DFT results

wurtzite gallium nitride in P63mc, no. 186, V_Ga–Sn_Ga pair, charge 0, spin 1, about Cs symmetry, nucleus: Ga with 4 N at 1.88 to 1.97 Å, 3.86 Å from the atom with the most spin
functional: HSE06
quadrupole coupling eQVzz/h of ⁶⁹Ga: -22.5 MHz
field-gradient asymmetry η: 0.05
net spin on the atom (in its Voronoi cell): -0.002 electrons
net s spin on the atom (in its PAW sphere): -0.001 electrons
net p spin on the atom (in its PAW sphere): -0.001 electrons
net d spin on the atom (in its PAW sphere): 0.001 electrons

monoclinic gallium(III) oxide, Li_Ga–In_Ga pair, charge -1, spin 1/2, on the Ga site with 4 O at a mean 1.84 Å and the Ga site with 6 O at a mean 2.00 Å, about C1 symmetry, nucleus: Ga with 6 O at 1.92 to 2.07 Å, 1.98 Å from the atom with the most spin
functional: PBEsol on HSE06 geometries
remark: the sign means little, as η is near 1
quadrupole coupling eQVzz/h of ⁶⁹Ga: -7.19 MHz